Q: What does r2SCAN give for LaNi2Cu in R3m?
A: The mean Bader atomic volume of lanthanum is 22.7 Å³, the mean Bader atomic volume of nickel is 15.9 Å³ and the mean Bader atomic volume of copper is 15.5 Å³.

Task: estimate the r²SCAN+rVV10 result for AgTl₂AsSe₄ in P1.
Answer: mean Bader atomic volume of thallium 29.4 Å³, mean Bader atomic volume of silver 21.9 Å³, mean Bader atomic volume of arsenic 17.9 Å³ and mean Bader atomic volume of selenium 29.3 Å³

Task: estimate the r2SCAN result for CoMgLa₂Sr in P4/mmm.
Answer: mean Bader atomic volume of strontium 27.6 Å³, mean Bader atomic volume of lanthanum 34.3 Å³, mean Bader atomic volume of magnesium 20.6 Å³ and mean Bader atomic volume of cobalt 39.5 Å³

Q: What does r2SCAN give for DyNi4B in P6/mmm?
A: The mean Bader atomic volume of dysprosium is 14.9 Å³, the mean Bader atomic volume of nickel is 12.5 Å³ and the mean Bader atomic volume of boron is 7.7 Å³.

Q: What does r²SCAN+U give for cubic perovskite lead manganite?
A: The mean Bader atomic volume of lead is 17.4 Å³, the mean Bader atomic volume of manganese is 6.7 Å³ and the mean Bader atomic volume of oxygen is 11.0 Å³.

Task: estimate the r2SCAN result for CuPdMgSr in R3m.
Answer: mean Bader atomic volume of strontium 21.9 Å³, mean Bader atomic volume of magnesium 8.4 Å³, mean Bader atomic volume of palladium 35.2 Å³ and mean Bader atomic volume of copper 27.2 Å³

Task: estimate the r2SCAN result for Al₄HfSc₅ in P4/mmm.
Answer: mean Bader atomic volume of scandium 12.8 Å³, mean Bader atomic volume of hafnium 31.0 Å³ and mean Bader atomic volume of aluminum 26.3 Å³

Task: estimate the r2SCAN result for HgCs in P1̄.
Answer: mean Bader atomic volume of cesium 48.2 Å³ and mean Bader atomic volume of mercury 49.5 Å³

Task: estimate the r²SCAN+rVV10 result for TiLiKI₆ in P312.
Answer: mean Bader atomic volume of potassium 22.3 Å³, mean Bader atomic volume of lithium 4.0 Å³, mean Bader atomic volume of titanium 10.6 Å³ and mean Bader atomic volume of iodine 50.7 Å³

Task: estimate the r2SCAN result for Sr3Rh7Ga2 in R-3m.
Answer: mean Bader atomic volume of strontium 17.0 Å³, mean Bader atomic volume of rhodium 20.1 Å³ and mean Bader atomic volume of gallium 13.2 Å³

Q: What does r2SCAN give for Tc3P in I-42m?
A: The mean Bader atomic volume of technetium is 13.8 Å³ and the mean Bader atomic volume of phosphorus is 12.9 Å³.

Q: What does r2SCAN give for Y₃GeO₈H₃ in P2₁/m?
A: The mean Bader atomic volume of yttrium is 12.3 Å³, the mean Bader atomic volume of germanium is 7.1 Å³, the mean Bader atomic volume of oxygen is 13.8 Å³ and the mean Bader atomic volume of hydrogen is 1.9 Å³.

Task: estimate the r2SCAN result for VNi2Pt in I4/mmm.
Answer: mean Bader atomic volume of vanadium 9.1 Å³, mean Bader atomic volume of nickel 11.2 Å³ and mean Bader atomic volume of platinum 17.6 Å³

Q: What does r2SCAN give for CuPt₄La₂P₃ in P4̄m2?
A: The mean Bader atomic volume of lanthanum is 19.9 Å³, the mean Bader atomic volume of platinum is 20.1 Å³, the mean Bader atomic volume of copper is 12.2 Å³ and the mean Bader atomic volume of phosphorus is 15.6 Å³.

Task: estimate the r2SCAN result for ZnMn₄Mo in F4̄3m.
Answer: mean Bader atomic volume of molybdenum 16.6 Å³, mean Bader atomic volume of manganese 11.9 Å³ and mean Bader atomic volume of zinc 12.9 Å³

Q: What does r²SCAN+rVV10 give for LiNa₃K₂I₆ in C2/m?
A: The mean Bader atomic volume of potassium is 21.3 Å³, the mean Bader atomic volume of sodium is 10.5 Å³, the mean Bader atomic volume of lithium is 4.9 Å³ and the mean Bader atomic volume of iodine is 57.3 Å³.

Task: estimate the r2SCAN result for Ru₅NbSc₄ in P4/mmm.
Answer: mean Bader atomic volume of scandium 10.0 Å³, mean Bader atomic volume of niobium 13.0 Å³ and mean Bader atomic volume of ruthenium 21.8 Å³

Task: estimate the r²SCAN+rVV10 result for Er₂Na₃SbTe₆ in C2/m.
Answer: mean Bader atomic volume of sodium 10.1 Å³, mean Bader atomic volume of erbium 17.0 Å³, mean Bader atomic volume of antimony 24.3 Å³ and mean Bader atomic volume of tellurium 46.7 Å³

Task: estimate the r²SCAN+rVV10 result for VTl₂KS₄ in Pmn2₁.
Answer: mean Bader atomic volume of potassium 22.4 Å³, mean Bader atomic volume of thallium 32.0 Å³, mean Bader atomic volume of vanadium 10.0 Å³ and mean Bader atomic volume of sulfur 34.8 Å³

Q: What does r2SCAN give for SnPdIrSc in F4̄3m?
A: The mean Bader atomic volume of scandium is 9.9 Å³, the mean Bader atomic volume of iridium is 23.0 Å³, the mean Bader atomic volume of palladium is 18.3 Å³ and the mean Bader atomic volume of tin is 17.0 Å³.

Q: What does r²SCAN+rVV10 give for C₇H₆AgN₅ in P2₁/c?
A: The mean Bader atomic volume of silver is 22.8 Å³, the mean Bader atomic volume of carbon is 9.8 Å³, the mean Bader atomic volume of nitrogen is 12.5 Å³ and the mean Bader atomic volume of hydrogen is 5.3 Å³.

Q: What does r2SCAN give for AuPt₄U in F4̄3m?
A: The mean Bader atomic volume of uranium is 18.3 Å³, the mean Bader atomic volume of platinum is 17.3 Å³ and the mean Bader atomic volume of gold is 19.8 Å³.

Task: estimate the r²SCAN+rVV10 result for BiPr₂Rb₃S₆ in C2/m.
Answer: mean Bader atomic volume of rubidium 27.9 Å³, mean Bader atomic volume of praseodymium 20.1 Å³, mean Bader atomic volume of bismuth 22.5 Å³ and mean Bader atomic volume of sulfur 33.9 Å³

Q: What does r²SCAN+rVV10 give for Ba7Ga4As9 in Pmmn?
A: The mean Bader atomic volume of barium is 28.6 Å³, the mean Bader atomic volume of gallium is 16.4 Å³ and the mean Bader atomic volume of arsenic is 35.7 Å³.